Compound	Symmetry	Method	N(E_F) [per eV per atom]
HfVB4	#71	r²SCAN	0.26
Sr2Rh3PdSb4	#115	r²SCAN	0.51